Crystal & Space group & Functional & Result \\
\hline
La3SnC & Pm-3m & DFT-r2SCAN & field gradient Vzz (La) -35.8 ×10²¹ V/m²; field gradient's asymmetry (La) 0.00; quadrupole coupling size (La) 178 MHz; highest NQR line (La) 38.2 MHz; field gradient Vzz (Sn) 0.00 ×10²¹ V/m²; field gradient Vzz (C) 0.00 ×10²¹ V/m² \\
HfNi$_2$ZnSb$_2$ & I$\bar{4}$2d, #122 & DFT-r2SCAN & field gradient Vzz (Hf) 0.59 ×10²¹ V/m²; field gradient's asymmetry (Hf) 0.00; quadrupole coupling size (Hf) 48.2 MHz; highest NQR line (Hf) 10.3 MHz; field gradient Vzz (Ni) -0.87 ×10²¹ V/m²; field gradient's asymmetry (Ni) 0.83 \\